DFT results

Calculations on tetragonal TlGaS2 (space group I4/mcm, #140) with LAK yield a density of states within about 0.2 eV of the Fermi level of 0.069 states/eV per atom.
With rVV10, we obtain for PbHg2SeTe2 (space group P3m1) a density of states within about 0.2 eV of the Fermi level of 0.371 states/eV per atom.
Calculations on orthorhombic TiCu2 (space group Cmcm, #63) with DFT-LDA yield a density of states within about 0.2 eV of the Fermi level of 0.569 states/eV per atom.
With MS-PBEl, we obtain for tetragonal Au3SbSe4 (space group I-42m, #121) a density of states within about 0.2 eV of the Fermi level of 0.425 states/eV per atom.
With DFT (PBEsol), we obtain for orthorhombic ordered Hf0.25Zr0.75N (space group Pmmm, #47) a density of states within about 0.2 eV of the Fermi level of 0.313 states/eV per atom, a shear modulus (Hill average) of 165.9 GPa, a Young's modulus (Hill average) of 414.2 GPa, a Poisson's ratio (Hill average) of 0.248, a longitudinal speed of sound in a polycrystal of 7.410 km/s and a transverse speed of sound in a polycrystal of 4.288 km/s.
Calculations on tetragonal MgRh2B2 (space group I4/mmm, #139) (on the lattice of MgCo2B2) with DFT-LDA yield a density of states within about 0.2 eV of the Fermi level of 0.197 states/eV per atom.
Calculations on CaZnGa2 (space group R-3m) with r²SCAN-L yield a density of states within about 0.2 eV of the Fermi level of 0.340 states/eV per atom and a mean Fermi velocity of 7.431 10⁵ m/s.
With vdW-DF-C09, we obtain for GeSi3 (space group R-3) (+1% biaxial strain in the (0001) plane, other dimensions held) a density of states within about 0.2 eV of the Fermi level of 0.102 states/eV per atom.
With r²SCAN+rVV10, we obtain for tetragonal TaV2Ga (space group P4/mmm, #123) a density of states within about 0.2 eV of the Fermi level of 0.723 states/eV per atom and a mean Fermi velocity of 2.669 10⁵ m/s.
Calculations on tetragonal HfVAl (space group P4/nmm, #129) (on the lattice of HfVGa) with HSE06 hybrid DFT yield a density of states within about 0.2 eV of the Fermi level of 0.654 states/eV per atom.
Calculations on cubic HfCu4Ga (space group F-43m, #216) with WC yield a density of states within about 0.2 eV of the Fermi level of 0.577 states/eV per atom.
With DFT (PBEsol), we obtain for tetragonal Hf5CN4 (space group I4/m, #87) (at 6 GPa) a density of states within about 0.2 eV of the Fermi level of 0.259 states/eV per atom.
With DFT (PBEsol), we obtain for FeRhSi2 (space group P4/mmm) a density of states within about 0.2 eV of the Fermi level of 0.611 states/eV per atom, a mean Fermi velocity of 3.515 10⁵ m/s, a spin polarisation near the Fermi level of 56.69 %, a shear modulus (Hill average) of 44.31 GPa, a Young's modulus (Hill average) of 125.1 GPa and an elastic constant C11 of 305.3 GPa.
With DFT (PBEsol), we obtain for SnCGe2 (space group P-4m2) (remark: doubtful) a density of states within about 0.2 eV of the Fermi level of 0.425 states/eV per atom.
With DFT (PBEsol), we obtain for tetragonal CoZn3 (space group I4/mmm, #139) (on the lattice of CoPt3) a density of states within about 0.2 eV of the Fermi level of 0.788 states/eV per atom, a mean Fermi velocity of 3.194 10⁵ m/s, a spin polarisation near the Fermi level of -45.87 % and a largest spin moment on one atom of 0.869 μB.
Calculations on orthorhombic TaNb4Mo (space group Cmmm, #65) (+1% uniaxial strain along [100]) with vdW-DF3-opt2 yield a density of states within about 0.2 eV of the Fermi level of 1.218 states/eV per atom.
Calculations on rhombohedral CaCu4As2 (space group R-3m, #166) with r²SCAN+SOC yield a density of states within about 0.2 eV of the Fermi level of 0.188 states/eV per atom.
With DFT-LDA, we obtain for ZrAl2Si (space group I4/mmm) a density of states within about 0.2 eV of the Fermi level of 0.422 states/eV per atom and a mean Fermi velocity of 5.125 10⁵ m/s.
With r2SCAN meta-GGA, we obtain for GaGe2Sb (space group I-42d) a density of states within about 0.2 eV of the Fermi level of 0.011 states/eV per atom.
Calculations on LiScCuAl (space group F-43m) with WC yield a density of states within about 0.2 eV of the Fermi level of 0.132 states/eV per atom.
Calculations on B19 VPt (space group Pmma) (+4.5% uniaxial strain along [001]) with v2-sregTM yield a density of states within about 0.2 eV of the Fermi level of 1.079 states/eV per atom and a mean Fermi velocity of 3.029 10⁵ m/s.
Calculations on trigonal Sc3HfSn2C2 (space group P3m1, #156) with DFT-LDA yield a density of states within about 0.2 eV of the Fermi level of 0.337 states/eV per atom.
Calculations on cubic TiV2Au (space group F-43m, #216) (on the lattice of TiV2Ir) with rSCAN yield a density of states within about 0.2 eV of the Fermi level of 1.141 states/eV per atom and a mean Fermi velocity of 2.368 10⁵ m/s.
Calculations on tetragonal Mg2Rh4GaSi (space group P4/mmm, #123) with optB88-vdW yield a density of states within about 0.2 eV of the Fermi level of 0.197 states/eV per atom.